AlN [P6₃mc, no. 186], wurtzite structure, in uniaxial strain normal to (11-20), lateral lattice held by RPBE (remark: past the first instability in r2SCAN) → true tensile stress σ at ε = 24% 43.7 GPa, true tensile stress σ at ε = 27% 44.1 GPa, true tensile stress σ at ε = 30% 43.7 GPa, true tensile stress σ at ε = 33% 42.7 GPa
CoSi₂ [Fm3̄m, no. 225], fluorite-type structure, in tension along [110], other stresses relaxed by RPBE → true tensile stress σ at ε = 13.8% 23.1 GPa
GaAs [F-43m], in tension along [110], other stresses relaxed by r²SCAN → true tensile stress σ at ε = 15% 11.7 GPa, true tensile stress σ at ε = 17.5% 12.6 GPa, true tensile stress σ at ε = 20% 13.3 GPa, true tensile stress σ at ε = 22.5% 13.6 GPa, true tensile stress σ at ε = 25% 13.6 GPa, true tensile stress σ at ε = 27.5% 13.6 GPa
LiNbO3 [R3c], LiNbO3-type structure, in tension along [2-1-10], other stresses relaxed by r²SCAN → true tensile stress σ at ε = 1% 1.74 GPa, true tensile stress σ at ε = 2.5% 4.13 GPa, true tensile stress σ at ε = 5% 7.69 GPa, true tensile stress σ at ε = 6.2% 9.09 GPa, true tensile stress σ at ε = 7.5% 10.1 GPa, true tensile stress σ at ε = 8.1% 10.4 GPa
ZrO2 [P42/nmc], tetragonal structure, in tension along [001], other stresses relaxed by r²SCAN (remark: past the first instability in r2SCAN) → true tensile stress σ at ε = 5% 10.9 GPa, true tensile stress σ at ε = 7.5% 14.0 GPa, true tensile stress σ at ε = 10% 16.1 GPa, true tensile stress σ at ε = 12.5% 17.6 GPa, true tensile stress σ at ε = 15% 17.9 GPa, true tensile stress σ at ε = 17.5% 18.1 GPa
Mo [Im3̄m, no. 229], in uniaxial strain normal to (100), lateral lattice held by r²SCAN → true tensile stress σ at ε = 1.2% 5.64 GPa, true tensile stress σ at ε = 3% 13.3 GPa, true tensile stress σ at ε = 6% 24.3 GPa, true tensile stress σ at ε = 9% 32.9 GPa
TiN [Fm3̄m, no. 225], under a constant hydrostatic tension of 2 GPa, in tension along [111], other stresses relaxed, stress and strain counted from the hydrostatic state by r²SCAN → true tensile stress σ at ε = 1% 4.50 GPa, true tensile stress σ at ε = 2.5% 11.1 GPa, true tensile stress σ at ε = 5% 21.8 GPa, true tensile stress σ at ε = 7.5% 32.1 GPa, true tensile stress σ at ε = 10% 41.9 GPa, true tensile stress σ at ε = 12.5% 51.2 GPa
NiAl [Pm3̄m, no. 221], under a constant hydrostatic pressure of 8 GPa, in tension along [100], other stresses relaxed, stress and strain counted from the hydrostatic state by r²SCAN → true tensile stress σ at ε = 30% 22.5 GPa, true tensile stress σ at ε = 32.5% 26.4 GPa, true tensile stress σ at ε = 35% 30.5 GPa, true tensile stress σ at ε = 37.5% 34.4 GPa
Al [Fm-3m], in tension along [100], other stresses relaxed by GGA-PBEsol (remark: past the first instability in r2SCAN) → true tensile stress σ at ε = 35% 13.4 GPa, true tensile stress σ at ε = 37.5% 13.4 GPa, true tensile stress σ at ε = 40% 13.4 GPa, true tensile stress σ at ε = 42.5% 13.2 GPa, true tensile stress σ at ε = 45% 13.0 GPa
Si₃N₄ [P6₃/m, no. 176], β-Si3N4-type structure, in tension along [2-1-10], other stresses relaxed by GGA-PBEsol → true tensile stress σ at ε = 1% 3.14 GPa, true tensile stress σ at ε = 2.5% 7.94 GPa, true tensile stress σ at ε = 5% 16.0 GPa, true tensile stress σ at ε = 7.5% 23.9 GPa, true tensile stress σ at ε = 10% 31.6 GPa, true tensile stress σ at ε = 12.5% 38.7 GPa
La₂O₃ [P3̄m1, no. 164], A-type structure, in tension along [0001], other stresses relaxed by r²SCAN → true tensile stress σ at ε = 1% 0.92 GPa, true tensile stress σ at ε = 2.5% 2.32 GPa, true tensile stress σ at ε = 5% 4.70 GPa, true tensile stress σ at ε = 7.5% 7.01 GPa, true tensile stress σ at ε = 10% 9.06 GPa, true tensile stress σ at ε = 12.5% 10.6 GPa
Si [Fd-3m], ordered alloy with Se on 1 of 16 Si sites, neutral Si15Se cell of symmetry F-43m, in tension along [111], other stresses relaxed by GGA-PBEsol → true tensile stress σ at ε = 15% 14.7 GPa, true tensile stress σ at ε = 17.5% 15.1 GPa, true tensile stress σ at ε = 20% 14.7 GPa
C [Fd3̄m, no. 227], under a constant hydrostatic tension of 2 GPa, in tension along [111], other stresses relaxed, stress and strain counted from the hydrostatic state by RPBE → true tensile stress σ at ε = 13.8% 76.2 GPa, true tensile stress σ at ε = 15% -69.8 GPa
MoSi2 [I4/mmm], C11b structure, under a constant hydrostatic tension of 2 GPa, in tension along [001], other stresses relaxed, stress and strain counted from the hydrostatic state by GGA-PBEsol (remark: past the first instability in r2SCAN) → true tensile stress σ at ε = 10% 29.2 GPa, true tensile stress σ at ε = 12.5% 32.2 GPa, true tensile stress σ at ε = 15% 34.0 GPa, true tensile stress σ at ε = 17.5% 34.7 GPa, true tensile stress σ at ε = 20% 34.4 GPa, true tensile stress σ at ε = 22.5% 33.5 GPa
Cu [Fm3̄m, no. 225], under a constant hydrostatic pressure of 8 GPa, in tension along [100], other stresses relaxed, stress and strain counted from the hydrostatic state by RPBE (remark: past the first instability in r2SCAN) → true tensile stress σ at ε = 40% 29.8 GPa, true tensile stress σ at ε = 42.5% 29.7 GPa, true tensile stress σ at ε = 45% 29.4 GPa, true tensile stress σ at ε = 47.5% 28.9 GPa
InSb [F4̄3m, no. 216], in tension along [110], other stresses relaxed by r²SCAN → true tensile stress σ at ε = 1% 0.59 GPa, true tensile stress σ at ε = 2.5% 1.43 GPa, true tensile stress σ at ε = 5% 2.68 GPa, true tensile stress σ at ε = 7.5% 3.81 GPa, true tensile stress σ at ε = 10% 4.74 GPa, true tensile stress σ at ε = 12.5% 5.51 GPa
Ta [Im3̄m, no. 229], under a constant hydrostatic pressure of 8 GPa, in tension along [100], other stresses relaxed, stress and strain counted from the hydrostatic state by GGA-PBEsol → true tensile stress σ at ε = 1% 1.77 GPa, true tensile stress σ at ε = 2.5% 4.39 GPa, true tensile stress σ at ε = 5% 8.21 GPa, true tensile stress σ at ε = 7.5% 11.2 GPa, true tensile stress σ at ε = 10% 13.8 GPa, true tensile stress σ at ε = 12.5% 15.8 GPa
SiO₂ [P3₁21, no. 152], α-quartz structure, in tension along [2-1-13], other stresses relaxed by GGA-PBEsol (remark: the indices depend on the axes' setting, which may be turned 180° about c from the usual one) → true tensile stress σ at ε = 6.9% 5.54 GPa, true tensile stress σ at ε = 7.2% 6.11 GPa, true tensile stress σ at ε = 7.5% 6.64 GPa, true tensile stress σ at ε = 8.1% 7.81 GPa, true tensile stress σ at ε = 8.8% 8.94 GPa, true tensile stress σ at ε = 10% 11.2 GPa
Pd [Fm3̄m, no. 225], in tension along [110], other stresses relaxed by r²SCAN (remark: a lower, probably false magnetic state was set aside; run without spin, though a magnetic state lies lower at the highest stress) → true tensile stress σ at ε = 1% 1.03 GPa, true tensile stress σ at ε = 2.5% 2.08 GPa, true tensile stress σ at ε = 3.8% 2.52 GPa, true tensile stress σ at ε = 4.4% 2.62 GPa, true tensile stress σ at ε = 5% 2.70 GPa, true tensile stress σ at ε = 7.5% 3.35 GPa
Ru [P6₃/mmc, no. 194], in uniaxial strain normal to (10-10), lateral lattice held by RPBE (remark: past the first instability in r2SCAN) → true tensile stress σ at ε = 15% 41.8 GPa, true tensile stress σ at ε = 18% 43.3 GPa, true tensile stress σ at ε = 21% 43.2 GPa, true tensile stress σ at ε = 24% 42.0 GPa
Ir [Fm3̄m, no. 225], in uniaxial strain normal to (100), lateral lattice held by RPBE → true tensile stress σ at ε = 1.2% 6.45 GPa, true tensile stress σ at ε = 3% 15.2 GPa, true tensile stress σ at ε = 6% 27.4 GPa, true tensile stress σ at ε = 9% 36.8 GPa
Ge [Fd3̄m, no. 227], ordered alloy with Ti substituting for 1 of 16 Ge atoms, neutral Ge15Ti cell of symmetry F-43m, in tension along [111], other stresses relaxed by RPBE → true tensile stress σ at ε = 1% 0.93 GPa, true tensile stress σ at ε = 2.5% 2.34 GPa, true tensile stress σ at ε = 5% 4.30 GPa, true tensile stress σ at ε = 7.5% 6.10 GPa, true tensile stress σ at ε = 10% 7.50 GPa, true tensile stress σ at ε = 12.5% 8.71 GPa
NbN [Fm3̄m, no. 225], in tension along [110], other stresses relaxed by r²SCAN (remark: in r2SCAN the structure is unstable, or nearly so, even before it's strained) → true tensile stress σ at ε = 1% 2.26 GPa, true tensile stress σ at ε = 2.5% 6.09 GPa, true tensile stress σ at ε = 5% 10.7 GPa, true tensile stress σ at ε = 6.2% 12.3 GPa, true tensile stress σ at ε = 6.6% 12.3 GPa, true tensile stress σ at ε = 6.9% 12.3 GPa
CeO₂ [Fm3̄m, no. 225], fluorite-type structure, in tension along [111], other stresses relaxed by RPBE → true tensile stress σ at ε = 15% 6.69 GPa
GaN [P63mc], ordered alloy with Si on 1 of 8 N sites, wurtzite structure, neutral Ga8N7Si cell of symmetry P3m1, in tension along [0001], other stresses relaxed by GGA-PBEsol → true tensile stress σ at ε = 10.6% 21.0 GPa, true tensile stress σ at ε = 10.9% 20.1 GPa, true tensile stress σ at ε = 12.5% 16.2 GPa
WSi₂ [I4/mmm, no. 139], C11b structure, under a constant hydrostatic pressure of 8 GPa, in tension along [100], other stresses relaxed, stress and strain counted from the hydrostatic state by GGA-PBEsol → true tensile stress σ at ε = 1% 4.25 GPa, true tensile stress σ at ε = 2.5% 10.2 GPa, true tensile stress σ at ε = 5% 19.0 GPa, true tensile stress σ at ε = 7.5% 26.5 GPa, true tensile stress σ at ε = 10% 32.9 GPa, true tensile stress σ at ε = 12.5% 38.1 GPa
RuSi [Pm3̄m, no. 221], in tension along [100], other stresses relaxed by RPBE (remark: past the first instability in r2SCAN) → true tensile stress σ at ε = 8.8% 25.2 GPa, true tensile stress σ at ε = 10% 25.4 GPa, true tensile stress σ at ε = 12.5% 24.7 GPa
RuAl [Pm3̄m, no. 221], in uniaxial strain normal to (110), lateral lattice held by r²SCAN (remark: run without spin, though a magnetic state lies lower at the highest stress) → true tensile stress σ at ε = 1.2% 4.46 GPa, true tensile stress σ at ε = 3% 10.4 GPa, true tensile stress σ at ε = 6% 18.7 GPa, true tensile stress σ at ε = 9% 25.2 GPa, true tensile stress σ at ε = 12% 30.2 GPa, true tensile stress σ at ε = 15% 33.9 GPa
Ga₂O₃ [C2/m, no. 12], β-gallia-type structure, axes b < c < a, β = 104°, in tension along [010], other stresses relaxed by r²SCAN (remark: past the first instability in r2SCAN) → true tensile stress σ at ε = 10% 20.1 GPa, true tensile stress σ at ε = 12.5% 22.8 GPa, true tensile stress σ at ε = 15% 24.5 GPa, true tensile stress σ at ε = 17.5% 24.7 GPa, true tensile stress σ at ε = 18.8% 24.4 GPa, true tensile stress σ at ε = 20% 22.8 GPa
SiC [P6₃mc, no. 186], 4H polytype, in uniaxial strain normal to (10-10), lateral lattice held by GGA-PBEsol → true tensile stress σ at ε = 18% 51.4 GPa, true tensile stress σ at ε = 19.5% 50.6 GPa, true tensile stress σ at ε = 21% 47.5 GPa